First-principles data

- Zn4SeS3 (P-43m), W on Zn's site, an ordered alloy: r²SCAN (remark: this charge state isn't settled) nearest-neighbor W-S distance (charge state +1) 2.37 angstrom, W off-site displacement, q = +1 0.19 angstrom, nearest-neighbor W-S distance (charge state -1) 2.38 angstrom, W off-site displacement, q = -1 0.50 angstrom